Relaxed structures from a DFT study of CH2OH adsorbed on Rh(211) precovered with 1.7 hfac per nm²

They can include metastable forms and reference structures, such as a clean host or a free molecule. Learned potentials proposed many of the starting structures, and made any amorphous part.

A slab (C16F18H6O7Rh120), relaxed in rev-vdW-DF2 with the first 60 atoms held:
167
Lattice="13.4753 0 0 -2.6951 13.2031 0 0 0 27.5" pbc="T T F"
Rh 6.738 0 6
Rh -0.27 1.32 6
Rh 6.199 2.641 6
Rh -0.808 3.961 6
Rh 5.66 5.281 6
Rh -1.347 6.601 6
Rh 5.121 7.922 6
Rh -1.887 9.242 6
Rh 4.582 10.562 6
Rh -2.426 11.883 6
Rh 2.156 0.44 6.778
Rh 8.624 1.76 6.778
Rh 1.617 3.081 6.778
Rh 8.085 4.401 6.778
Rh 1.078 5.721 6.778
Rh 7.546 7.042 6.778
Rh 0.539 8.362 6.778
Rh 7.007 9.682 6.778
Rh 0 11.002 6.778
Rh 6.468 12.323 6.778
Rh 11.05 0.88 7.556
Rh 4.043 2.2 7.556
Rh 10.511 3.521 7.556
Rh 3.504 4.841 7.556
Rh 9.972 6.161 7.556
Rh 2.965 7.482 7.556
Rh 9.433 8.802 7.556
Rh 2.426 10.122 7.556
Rh 8.894 11.443 7.556
Rh 1.887 12.763 7.556
Rh 0 0 8.334
Rh 6.468 1.32 8.334
Rh -0.539 2.641 8.334
Rh 5.929 3.961 8.334
Rh -1.078 5.281 8.334
Rh 5.39 6.601 8.334
Rh -1.617 7.922 8.334
Rh 4.851 9.242 8.334
Rh -2.156 10.562 8.334
Rh 4.312 11.883 8.334
Rh 8.894 0.44 9.112
Rh 1.887 1.76 9.112
Rh 8.355 3.081 9.112
Rh 1.347 4.401 9.112
Rh 7.816 5.721 9.112
Rh 0.808 7.042 9.112
Rh 7.277 8.362 9.112
Rh 0.27 9.682 9.112
Rh 6.738 11.002 9.112
Rh -0.269 12.323 9.112
Rh 4.312 0.88 9.89
Rh 10.78 2.2 9.89
Rh 3.773 3.521 9.89
Rh 10.241 4.841 9.89
Rh 3.234 6.161 9.89
Rh 9.702 7.482 9.89
Rh 2.695 8.802 9.89
Rh 9.163 10.122 9.89
Rh 2.156 11.443 9.89
Rh 8.624 12.763 9.89
Rh 6.183 2.636 10.64
Rh 5.634 5.277 10.645
Rh 5.105 7.917 10.649
Rh 4.565 10.555 10.645
Rh 11.029 11.879 10.646
Rh 4.019 13.198 10.645
Rh 13.177 1.321 10.659
Rh 12.65 3.961 10.653
Rh 12.104 6.597 10.652
Rh 11.567 9.235 10.651
Rh 2.129 0.43 11.403
Rh 8.602 1.761 11.418
Rh 1.599 3.081 11.399
Rh 8.066 4.388 11.419
Rh 1.058 5.717 11.407
Rh 7.521 7.028 11.407
Rh 0.514 8.357 11.4
Rh 6.998 9.673 11.392
Rh -0.022 10.994 11.39
Rh 6.443 12.323 11.399
Rh 11.053 0.882 12.238
Rh 4.045 2.213 12.173
Rh 10.516 3.527 12.199
Rh 3.499 4.855 12.24
Rh 9.969 6.167 12.242
Rh 2.965 7.486 12.186
Rh 9.442 8.798 12.21
Rh 2.42 10.109 12.199
Rh 8.902 11.444 12.184
Rh 1.897 12.73 12.211
Rh 0.005 0.009 13.021
Rh 6.451 1.299 12.993
Rh -0.53 2.65 13.014
Rh 5.922 3.972 12.982
Rh -1.063 5.279 13.013
Rh 5.376 6.601 13.026
Rh -1.599 7.931 13.027
Rh 4.878 9.244 13.006
Rh -2.15 10.567 13.004
Rh 4.308 11.867 13.002
Rh 8.896 0.406 13.687
Rh 1.871 1.769 13.695
Rh 8.289 3.068 13.696
Rh 1.371 4.397 13.713
Rh 7.792 5.725 13.696
Rh 0.785 7.029 13.69
Rh 7.251 8.339 13.691
Rh 0.245 9.69 13.688
Rh 6.703 10.998 13.68
Rh -0.29 12.316 13.703
Rh 4.224 0.887 14.433
Rh 3.835 3.515 14.476
Rh 10.254 4.855 14.489
Rh 3.201 6.181 14.501
Rh 9.685 7.47 14.463
Rh 2.706 8.828 14.478
Rh 9.106 10.115 14.465
Rh 2.127 11.435 14.453
Rh 8.593 12.728 14.481
Rh 10.615 2.141 14.589
O 7.948 2.873 15.691
O 11.96 2.959 15.97
H 6.11 3.145 16.02
C 5.063 1.497 16.197
C 9.215 2.741 16.157
O 5.158 2.918 16.203
H 6.047 1.03 16.339
C 9.606 10.969 16.335
O 9.257 12.249 16.322
O 2.955 6.774 16.413
C 3.586 9.111 16.375
O 2.728 11.378 16.441
C 9.909 4.045 16.459
C 11.332 3.975 16.474
F 0.214 7.704 16.525
O 9.386 7.676 16.513
C 2.573 8.045 16.455
H 4.603 8.712 16.473
C 8.545 9.953 16.523
F -1.591 11.673 16.483
F 11.504 9.524 16.639
H 7.601 10.423 16.819
F 8.699 0.507 16.866
H 4.31 1.188 16.941
F -0.043 5.017 16.86
C 3.437 10.46 16.904
C 11.006 10.746 16.924
C 8.695 8.601 17.006
H 9.379 4.796 17.059
C 1.253 8.235 17.213
C 9.215 1.694 17.29
C 12.185 4.892 17.349
F 0.959 9.537 17.443
F 11.635 6.115 17.481
F 6.547 7.927 17.741
F 5.599 10.939 17.747
F 10.429 1.46 17.812
C 4.296 10.829 18.132
C 7.81 8.182 18.2
F 8.41 2.127 18.302
F 10.947 10.854 18.276
F 1.31 7.614 18.409
F 12.28 4.347 18.588
F 3.923 11.992 18.675
F 8.265 7.069 18.788
F 7.721 9.156 19.125
F 4.225 9.864 19.071

A slab (C16F18H6O7Rh120), relaxed in rev-vdW-DF2 with the first 60 atoms held:
167
Lattice="13.4753 0 0 -2.6951 13.2031 0 0 0 27.5" pbc="T T F"
Rh 6.738 0 6
Rh -0.27 1.32 6
Rh 6.199 2.641 6
Rh -0.808 3.961 6
Rh 5.66 5.281 6
Rh -1.347 6.601 6
Rh 5.121 7.922 6
Rh -1.887 9.242 6
Rh 4.582 10.562 6
Rh -2.426 11.883 6
Rh 2.156 0.44 6.778
Rh 8.624 1.76 6.778
Rh 1.617 3.081 6.778
Rh 8.085 4.401 6.778
Rh 1.078 5.721 6.778
Rh 7.546 7.042 6.778
Rh 0.539 8.362 6.778
Rh 7.007 9.682 6.778
Rh 0 11.002 6.778
Rh 6.468 12.323 6.778
Rh 11.05 0.88 7.556
Rh 4.043 2.2 7.556
Rh 10.511 3.521 7.556
Rh 3.504 4.841 7.556
Rh 9.972 6.161 7.556
Rh 2.965 7.482 7.556
Rh 9.433 8.802 7.556
Rh 2.426 10.122 7.556
Rh 8.894 11.443 7.556
Rh 1.887 12.763 7.556
Rh 0 0 8.334
Rh 6.468 1.32 8.334
Rh -0.539 2.641 8.334
Rh 5.929 3.961 8.334
Rh -1.078 5.281 8.334
Rh 5.39 6.601 8.334
Rh -1.617 7.922 8.334
Rh 4.851 9.242 8.334
Rh -2.156 10.562 8.334
Rh 4.312 11.883 8.334
Rh 8.894 0.44 9.112
Rh 1.887 1.76 9.112
Rh 8.355 3.081 9.112
Rh 1.347 4.401 9.112
Rh 7.816 5.721 9.112
Rh 0.808 7.042 9.112
Rh 7.277 8.362 9.112
Rh 0.27 9.682 9.112
Rh 6.738 11.002 9.112
Rh -0.269 12.323 9.112
Rh 4.312 0.88 9.89
Rh 10.78 2.2 9.89
Rh 3.773 3.521 9.89
Rh 10.241 4.841 9.89
Rh 3.234 6.161 9.89
Rh 9.702 7.482 9.89
Rh 2.695 8.802 9.89
Rh 9.163 10.122 9.89
Rh 2.156 11.443 9.89
Rh 8.624 12.763 9.89
Rh 5.101 7.917 10.648
Rh 11.564 9.236 10.645
Rh 11.03 11.883 10.645
Rh 13.186 1.322 10.654
Rh 6.18 2.64 10.651
Rh 12.639 3.956 10.663
Rh 5.637 5.276 10.657
Rh 12.11 6.594 10.652
Rh 4.564 10.559 10.652
Rh 4.017 13.199 10.655
Rh 2.142 0.435 11.387
Rh 8.592 1.757 11.406
Rh 1.59 3.082 11.4
Rh 8.061 4.403 11.428
Rh 1.06 5.715 11.394
Rh 7.52 7.031 11.417
Rh 0.514 8.358 11.401
Rh 6.992 9.675 11.387
Rh -0.028 10.995 11.403
Rh 6.445 12.321 11.396
Rh 11.051 0.885 12.217
Rh 4.043 2.208 12.174
Rh 9.972 6.149 12.194
Rh 2.969 7.482 12.185
Rh 9.441 8.808 12.218
Rh 2.43 10.122 12.209
Rh 8.898 11.445 12.176
Rh 1.893 12.73 12.207
Rh 10.512 3.507 12.251
Rh 3.508 4.841 12.252
Rh 0.015 0.011 13.006
Rh 6.434 1.309 13.033
Rh -0.528 2.648 13.037
Rh 5.935 3.959 13.019
Rh -1.067 5.278 13.028
Rh 5.39 6.61 13.008
Rh -1.604 7.926 13.012
Rh 4.867 9.239 13.01
Rh -2.159 10.573 13.005
Rh 4.323 11.876 13.027
Rh 8.845 0.436 13.692
Rh 1.858 1.755 13.68
Rh 8.324 3.044 13.691
Rh 1.347 4.417 13.705
Rh 0.777 7.03 13.682
Rh 7.295 8.388 13.691
Rh 0.231 9.696 13.69
Rh 6.707 10.989 13.679
Rh -0.277 12.33 13.694
Rh 7.794 5.732 13.757
Rh 9.713 7.488 14.439
Rh 4.215 0.905 14.481
Rh 10.732 2.169 14.481
Rh 3.743 3.496 14.456
Rh 10.194 4.826 14.518
Rh 3.192 6.174 14.494
Rh 2.641 8.785 14.464
Rh 9.129 10.135 14.465
Rh 2.143 11.453 14.463
Rh 8.588 12.738 14.459
O 7.326 5.595 15.835
O 3.602 6.886 16.334
C 3.414 8.203 16.339
O 9.655 10.818 16.278
C 9.436 12.126 16.303
C 4.26 1.488 16.439
C 10.415 5.861 16.416
O 10.039 7.127 16.373
F -1.673 12.43 16.448
O 3.953 2.9 16.543
F -0.764 6.507 16.546
F 5.785 8.426 16.51
C 2.034 8.7 16.523
O 1.94 11.13 16.521
C 8.047 12.595 16.507
F -0.204 1.026 16.643
O 10.562 1.803 16.558
C 9.479 4.739 16.557
C 8.053 4.921 16.601
F 4.628 10.274 16.65
H 1.349 7.891 16.799
H 7.386 11.77 16.804
H 3.446 0.925 16.923
H 5.249 1.272 16.868
H 4.708 3.391 16.93
C 4.617 8.95 16.936
C 10.62 12.901 16.902
F 12.255 4.408 16.974
C 1.599 10.001 16.963
C 10.358 0.67 17.054
H 9.858 3.886 17.128
C 11.789 5.673 17.082
F 7.243 2.818 17.354
F -0.68 9.606 17.479
C 7.292 4.139 17.693
F 6.005 4.562 17.8
C 0.488 10.008 18.041
F 8.273 0.209 18.091
F 4.591 8.835 18.29
F 10.619 12.755 18.251
C 9.541 0.622 18.364
F 11.704 5.964 18.403
F 0.311 11.23 18.562
F 7.866 4.244 18.898
F 9.479 1.823 18.958
F 0.78 9.151 19.046
F 7.383 12.945 19.235

A slab (C16F18H6O7Rh120), relaxed in rev-vdW-DF2 with the first 60 atoms held:
167
Lattice="13.4753 0 0 -2.6951 13.2031 0 0 0 27.5" pbc="T T F"
Rh 6.738 0 6
Rh -0.27 1.32 6
Rh 6.199 2.641 6
Rh -0.808 3.961 6
Rh 5.66 5.281 6
Rh -1.347 6.601 6
Rh 5.121 7.922 6
Rh -1.887 9.242 6
Rh 4.582 10.562 6
Rh -2.426 11.883 6
Rh 2.156 0.44 6.778
Rh 8.624 1.76 6.778
Rh 1.617 3.081 6.778
Rh 8.085 4.401 6.778
Rh 1.078 5.721 6.778
Rh 7.546 7.042 6.778
Rh 0.539 8.362 6.778
Rh 7.007 9.682 6.778
Rh 0 11.002 6.778
Rh 6.468 12.323 6.778
Rh 11.05 0.88 7.556
Rh 4.043 2.2 7.556
Rh 10.511 3.521 7.556
Rh 3.504 4.841 7.556
Rh 9.972 6.161 7.556
Rh 2.965 7.482 7.556
Rh 9.433 8.802 7.556
Rh 2.426 10.122 7.556
Rh 8.894 11.443 7.556
Rh 1.887 12.763 7.556
Rh 0 0 8.334
Rh 6.468 1.32 8.334
Rh -0.539 2.641 8.334
Rh 5.929 3.961 8.334
Rh -1.078 5.281 8.334
Rh 5.39 6.601 8.334
Rh -1.617 7.922 8.334
Rh 4.851 9.242 8.334
Rh -2.156 10.562 8.334
Rh 4.312 11.883 8.334
Rh 8.894 0.44 9.112
Rh 1.887 1.76 9.112
Rh 8.355 3.081 9.112
Rh 1.347 4.401 9.112
Rh 7.816 5.721 9.112
Rh 0.808 7.042 9.112
Rh 7.277 8.362 9.112
Rh 0.27 9.682 9.112
Rh 6.738 11.002 9.112
Rh -0.269 12.323 9.112
Rh 4.312 0.88 9.89
Rh 10.78 2.2 9.89
Rh 3.773 3.521 9.89
Rh 10.241 4.841 9.89
Rh 3.234 6.161 9.89
Rh 9.702 7.482 9.89
Rh 2.695 8.802 9.89
Rh 9.163 10.122 9.89
Rh 2.156 11.443 9.89
Rh 8.624 12.763 9.89
Rh 5.101 7.917 10.648
Rh 11.564 9.236 10.645
Rh 11.03 11.883 10.645
Rh 13.186 1.322 10.654
Rh 6.18 2.64 10.651
Rh 12.639 3.956 10.663
Rh 5.637 5.276 10.657
Rh 12.11 6.594 10.652
Rh 4.564 10.559 10.652
Rh 4.017 13.199 10.655
Rh 2.142 0.435 11.387
Rh 8.592 1.757 11.406
Rh 1.59 3.082 11.401
Rh 8.061 4.403 11.428
Rh 1.06 5.714 11.394
Rh 7.52 7.032 11.417
Rh 0.514 8.358 11.401
Rh 6.993 9.675 11.387
Rh -0.028 10.995 11.403
Rh 6.445 12.321 11.396
Rh 11.051 0.885 12.217
Rh 4.043 2.208 12.174
Rh 9.973 6.149 12.194
Rh 2.969 7.481 12.185
Rh 9.441 8.808 12.218
Rh 2.431 10.122 12.209
Rh 8.899 11.445 12.176
Rh 1.893 12.731 12.207
Rh 10.512 3.507 12.251
Rh 3.508 4.841 12.252
Rh 0.015 0.011 13.006
Rh 6.434 1.309 13.033
Rh -0.528 2.648 13.037
Rh 5.935 3.959 13.019
Rh -1.067 5.278 13.028
Rh 5.391 6.61 13.008
Rh -1.604 7.926 13.012
Rh 4.867 9.239 13.01
Rh -2.159 10.573 13.005
Rh 4.323 11.876 13.027
Rh 8.845 0.436 13.692
Rh 1.859 1.755 13.68
Rh 8.324 3.044 13.691
Rh 1.347 4.417 13.705
Rh 0.777 7.03 13.682
Rh 7.295 8.388 13.691
Rh 0.231 9.696 13.69
Rh 6.707 10.989 13.679
Rh -0.276 12.33 13.694
Rh 7.794 5.732 13.757
Rh 9.713 7.488 14.44
Rh 4.216 0.906 14.481
Rh 10.731 2.168 14.481
Rh 3.742 3.497 14.455
Rh 10.194 4.826 14.517
Rh 3.193 6.173 14.493
Rh 2.642 8.784 14.463
Rh 9.13 10.135 14.465
Rh 2.144 11.453 14.463
Rh 8.588 12.738 14.458
O 7.326 5.596 15.835
O 3.61 6.887 16.331
C 3.419 8.204 16.337
O 9.66 10.821 16.276
C 9.438 12.128 16.302
C 4.258 1.489 16.44
C 10.414 5.86 16.416
O 10.039 7.127 16.373
F -1.672 12.441 16.445
O 3.949 2.901 16.543
F -0.765 6.508 16.548
F 5.789 8.432 16.506
C 2.038 8.696 16.525
O 1.94 11.126 16.521
C 8.048 12.593 16.507
F -0.209 1.031 16.646
O 10.557 1.801 16.558
C 9.479 4.739 16.557
C 8.052 4.921 16.6
F 4.628 10.277 16.649
H 1.355 7.883 16.8
H 7.39 11.766 16.804
H 3.445 0.926 16.922
H 5.247 1.274 16.87
H 4.703 3.393 16.931
C 4.621 8.954 16.934
C 10.62 12.907 16.901
F 12.255 4.407 16.972
C 1.593 9.996 16.955
C 10.353 0.666 17.052
H 9.856 3.886 17.128
C 11.788 5.672 17.082
F 7.239 2.819 17.349
F -0.702 9.622 17.41
C 7.29 4.139 17.691
F 6.005 4.564 17.8
C 0.457 10.001 18.007
F 8.261 0.204 18.072
F 4.597 8.836 18.288
F 10.621 12.757 18.25
C 9.527 0.615 18.356
F 11.703 5.96 18.404
F 0.283 11.218 18.541
F 7.865 4.241 18.896
F 9.461 1.814 18.954
F 0.711 9.126 19.006
F 7.361 12.935 19.228

A slab (C16F18H6O7Rh120), relaxed in rev-vdW-DF2 with the first 60 atoms held:
167
Lattice="13.4753 0 0 -2.6951 13.2031 0 0 0 27.5" pbc="T T F"
Rh 6.738 0 6
Rh -0.27 1.32 6
Rh 6.199 2.641 6
Rh -0.808 3.961 6
Rh 5.66 5.281 6
Rh -1.347 6.601 6
Rh 5.121 7.922 6
Rh -1.887 9.242 6
Rh 4.582 10.562 6
Rh -2.426 11.883 6
Rh 2.156 0.44 6.778
Rh 8.624 1.76 6.778
Rh 1.617 3.081 6.778
Rh 8.085 4.401 6.778
Rh 1.078 5.721 6.778
Rh 7.546 7.042 6.778
Rh 0.539 8.362 6.778
Rh 7.007 9.682 6.778
Rh 0 11.002 6.778
Rh 6.468 12.323 6.778
Rh 11.05 0.88 7.556
Rh 4.043 2.2 7.556
Rh 10.511 3.521 7.556
Rh 3.504 4.841 7.556
Rh 9.972 6.161 7.556
Rh 2.965 7.482 7.556
Rh 9.433 8.802 7.556
Rh 2.426 10.122 7.556
Rh 8.894 11.443 7.556
Rh 1.887 12.763 7.556
Rh 0 0 8.334
Rh 6.468 1.32 8.334
Rh -0.539 2.641 8.334
Rh 5.929 3.961 8.334
Rh -1.078 5.281 8.334
Rh 5.39 6.601 8.334
Rh -1.617 7.922 8.334
Rh 4.851 9.242 8.334
Rh -2.156 10.562 8.334
Rh 4.312 11.883 8.334
Rh 8.894 0.44 9.112
Rh 1.887 1.76 9.112
Rh 8.355 3.081 9.112
Rh 1.347 4.401 9.112
Rh 7.816 5.721 9.112
Rh 0.808 7.042 9.112
Rh 7.277 8.362 9.112
Rh 0.27 9.682 9.112
Rh 6.738 11.002 9.112
Rh -0.269 12.323 9.112
Rh 4.312 0.88 9.89
Rh 10.78 2.2 9.89
Rh 3.773 3.521 9.89
Rh 10.241 4.841 9.89
Rh 3.234 6.161 9.89
Rh 9.702 7.482 9.89
Rh 2.695 8.802 9.89
Rh 9.163 10.122 9.89
Rh 2.156 11.443 9.89
Rh 8.624 12.763 9.89
Rh 12.646 3.954 10.647
Rh 5.646 5.273 10.644
Rh 12.098 6.598 10.647
Rh 4.021 13.201 10.649
Rh 13.182 1.318 10.652
Rh 6.178 2.629 10.653
Rh 5.101 7.916 10.65
Rh 11.568 9.242 10.652
Rh 4.557 10.556 10.651
Rh 11.032 11.88 10.651
Rh 2.134 0.435 11.403
Rh 8.6 1.759 11.422
Rh 1.598 3.075 11.388
Rh 8.058 4.383 11.427
Rh 1.043 5.719 11.399
Rh 7.534 7.034 11.393
Rh 0.513 8.358 11.396
Rh 6.987 9.674 11.389
Rh -0.013 10.997 11.398
Rh 6.447 12.321 11.391
Rh 11.065 0.882 12.231
Rh 4.043 2.228 12.212
Rh 10.504 3.517 12.192
Rh 3.505 4.851 12.176
Rh 9.967 6.179 12.23
Rh 2.962 7.486 12.207
Rh 9.435 8.813 12.21
Rh 2.436 10.092 12.239
Rh 8.899 11.448 12.185
Rh 1.896 12.746 12.213
Rh 0.001 0.014 13.013
Rh 6.478 1.318 13.025
Rh -0.521 2.646 13.016
Rh 5.923 3.956 13.015
Rh -1.078 5.281 13.007
Rh 5.408 6.594 12.993
Rh 11.847 7.938 13.01
Rh 4.868 9.237 13.021
Rh -2.14 10.579 13.019
Rh 4.322 11.878 13
Rh 8.891 0.403 13.68
Rh 1.896 1.774 13.701
Rh 1.319 4.388 13.675
Rh 7.811 5.724 13.69
Rh 0.74 7.038 13.678
Rh 7.243 8.344 13.682
Rh 0.24 9.677 13.696
Rh 6.704 10.994 13.675
Rh -0.281 12.332 13.7
Rh 8.336 3.076 13.78
Rh 4.259 0.882 14.415
Rh 10.241 4.851 14.444
Rh 3.207 6.136 14.425
Rh 10.77 2.195 14.494
Rh 3.73 3.534 14.505
Rh 9.662 7.49 14.458
Rh 2.628 8.751 14.508
Rh 9.101 10.12 14.484
Rh 2.173 11.469 14.481
Rh 8.569 12.723 14.47
O 7.927 2.811 15.882
H 4.307 11.232 16.091
C 3.382 11.824 16.095
C 4.018 5.585 16.332
H 3.497 12.89 16.307
C 11 3.227 16.4
O 4.05 4.251 16.363
O 10.554 4.471 16.378
F 5.562 7.467 16.415
C 9.446 11.022 16.389
F -1.768 11.793 16.427
O 9.001 12.275 16.386
C 10.134 2.052 16.535
F -0.222 4.02 16.494
F 6.397 5.454 16.468
C 2.725 6.241 16.491
O 9.389 7.666 16.515
C 8.485 9.911 16.503
C 8.698 2.189 16.641
F -0.004 7.081 16.594
C 2.351 7.641 16.584
O 3.126 8.691 16.56
H 1.912 5.548 16.734
H 7.48 10.277 16.749
C 5.334 6.2 16.838
F 11.369 9.666 16.828
O 2.32 11.273 16.79
F 12.945 1.884 16.865
H 2.484 10.287 16.883
C 12.401 3.109 17.025
C 10.853 10.907 16.983
H 10.567 1.213 17.091
C 8.774 8.597 17.07
F 0.556 9.135 17.105
C 0.943 7.848 17.187
F 6.704 1.578 17.826
F 8.379 0.17 17.863
C 8.041 1.49 17.856
F 5.307 6.229 18.195
F 10.81 11.169 18.311
F 12.33 3.357 18.355
F 0.97 7.511 18.5
C 8.275 8.308 18.507
F 7.058 8.865 18.715
F 8.194 6.997 18.753
F 8.485 2.035 19.006
F 9.14 8.861 19.39

A slab (C15F18H3O6Rh120), relaxed in rev-vdW-DF2 with the first 60 atoms held:
162
Lattice="13.4753 0 0 -2.6951 13.2031 0 0 0 27.5" pbc="T T F"
Rh 6.738 0 6
Rh -0.27 1.32 6
Rh 6.199 2.641 6
Rh -0.808 3.961 6
Rh 5.66 5.281 6
Rh -1.347 6.601 6
Rh 5.121 7.922 6
Rh -1.887 9.242 6
Rh 4.582 10.562 6
Rh -2.426 11.883 6
Rh 2.156 0.44 6.778
Rh 8.624 1.76 6.778
Rh 1.617 3.081 6.778
Rh 8.085 4.401 6.778
Rh 1.078 5.721 6.778
Rh 7.546 7.042 6.778
Rh 0.539 8.362 6.778
Rh 7.007 9.682 6.778
Rh 0 11.002 6.778
Rh 6.468 12.323 6.778
Rh 11.05 0.88 7.556
Rh 4.043 2.2 7.556
Rh 10.511 3.521 7.556
Rh 3.504 4.841 7.556
Rh 9.972 6.161 7.556
Rh 2.965 7.482 7.556
Rh 9.433 8.802 7.556
Rh 2.426 10.122 7.556
Rh 8.894 11.443 7.556
Rh 1.887 12.763 7.556
Rh 0 0 8.334
Rh 6.468 1.32 8.334
Rh -0.539 2.641 8.334
Rh 5.929 3.961 8.334
Rh -1.078 5.281 8.334
Rh 5.39 6.601 8.334
Rh -1.617 7.922 8.334
Rh 4.851 9.242 8.334
Rh -2.156 10.562 8.334
Rh 4.312 11.883 8.334
Rh 8.894 0.44 9.112
Rh 1.887 1.76 9.112
Rh 8.355 3.081 9.112
Rh 1.347 4.401 9.112
Rh 7.816 5.721 9.112
Rh 0.808 7.042 9.112
Rh 7.277 8.362 9.112
Rh 0.27 9.682 9.112
Rh 6.738 11.002 9.112
Rh -0.269 12.323 9.112
Rh 4.312 0.88 9.89
Rh 10.78 2.2 9.89
Rh 3.773 3.521 9.89
Rh 10.241 4.841 9.89
Rh 3.234 6.161 9.89
Rh 9.702 7.482 9.89
Rh 2.695 8.802 9.89
Rh 9.163 10.122 9.89
Rh 2.156 11.443 9.89
Rh 8.624 12.763 9.89
Rh 6.179 2.639 10.649
Rh 5.104 7.918 10.646
Rh 11.563 9.235 10.646
Rh 11.029 11.882 10.646
Rh 13.185 1.321 10.654
Rh 12.638 3.956 10.663
Rh 5.641 5.274 10.653
Rh 12.107 6.593 10.653
Rh 4.564 10.56 10.652
Rh 4.017 13.199 10.653
Rh 2.138 0.434 11.387
Rh 8.597 1.757 11.401
Rh 1.59 3.082 11.398
Rh 8.062 4.401 11.424
Rh 1.053 5.717 11.392
Rh 7.52 7.032 11.415
Rh 0.51 8.356 11.401
Rh 6.994 9.676 11.387
Rh -0.03 10.993 11.4
Rh 6.444 12.322 11.395
Rh 11.053 0.884 12.218
Rh 4.042 2.199 12.183
Rh 3.504 4.867 12.212
Rh 9.97 6.146 12.196
Rh 2.965 7.49 12.178
Rh 9.44 8.804 12.22
Rh 2.431 10.116 12.206
Rh 8.897 11.444 12.178
Rh 1.888 12.731 12.214
Rh 10.514 3.505 12.251
Rh 0.015 0.011 13.006
Rh 6.451 1.314 13.023
Rh -0.527 2.646 13.033
Rh 5.929 3.961 13.022
Rh -1.069 5.275 13.031
Rh 5.385 6.611 13.005
Rh -1.606 7.921 13.015
Rh 4.867 9.241 13.011
Rh 11.314 10.57 13.005
Rh 4.322 11.874 13.028
Rh 8.847 0.434 13.69
Rh 1.875 1.761 13.688
Rh 8.321 3.04 13.687
Rh 1.358 4.411 13.703
Rh 7.788 5.736 13.745
Rh 0.779 7.023 13.683
Rh 7.29 8.389 13.689
Rh 0.229 9.693 13.689
Rh 6.706 10.991 13.679
Rh -0.283 12.328 13.691
Rh 4.253 0.887 14.418
Rh 3.734 3.49 14.421
Rh 9.711 7.483 14.444
Rh 10.734 2.168 14.478
Rh 10.174 4.822 14.518
Rh 3.202 6.159 14.489
Rh 2.64 8.775 14.458
Rh 9.124 10.134 14.465
Rh 2.129 11.446 14.465
Rh 8.589 12.736 14.463
O 7.272 5.579 15.8
O 3.615 6.88 16.32
C 3.412 8.194 16.335
O 9.627 10.801 16.287
C 9.43 12.112 16.313
C 10.311 5.847 16.445
O 9.914 7.105 16.391
F -1.675 12.387 16.411
C 9.403 4.705 16.544
C 7.968 4.846 16.538
F 5.78 8.441 16.505
C 2.026 8.672 16.517
O 1.903 11.099 16.509
C 8.053 12.61 16.511
F -0.182 0.996 16.643
O 10.591 1.817 16.555
F -0.879 6.531 16.584
F 4.602 10.277 16.645
H 1.35 7.853 16.788
H 7.373 11.8 16.81
C 4.608 8.954 16.934
C 1.57 9.968 16.949
C 10.635 12.87 16.894
F 12.171 4.427 17.02
C 10.399 0.693 17.072
H 9.787 3.845 17.1
C 11.684 5.685 17.121
F 7.311 2.654 17.152
F -0.723 9.597 17.399
C 7.171 3.957 17.525
F 5.866 4.254 17.515
C 0.436 9.963 18.005
F 8.411 0.159 18.246
F 10.659 12.713 18.24
F 4.583 8.838 18.285
C 9.658 0.662 18.428
F 11.587 5.981 18.438
F 0.267 11.17 18.555
F 7.636 4.084 18.784
F 9.556 1.882 18.971
F 0.688 9.07 18.988
F 7.608 13.06 19.299
